First-principles data

## the transition state of the gas-phase silylation Ir(EtCp)(CO)2 + SiH4 → Ir(SiH3)(CO)2 + EtCpH, singlet path, step 2 of 2; EtCpH: 1-ethylcyclopentadiene
ωB97X-D3(BJ) results
r(H–C) for the bond made in the reaction: 1.55 Å
H–C Mayer BO (bond made in the reaction): 0.40

## product complex of the gas-phase protolysis Mo(CH2CHCH2)Cp(CO)2 + HBr → MoCpBr(CO)2 + CH3CHCH2, multiplicity: singlet
ωB97X-D3(BJ) results
r(H–C) for the bond made in the reaction: 1.10 Å
H–C Mayer BO (bond made in the reaction): 0.96